Simulation summary

PbIn2Br6 (R3), substitutional zinc on the indium site (Zn_In) (site 1 of 2), site fraction 1/8 by hybrid DFT (HSE06) => energy of substitution 1.31 eV
InSnO4 (I-4m2), substitutional lead on the tin site (Pb_Sn), site fraction 1/5 by DFT-PBEsol => energy of substitution 2.61 eV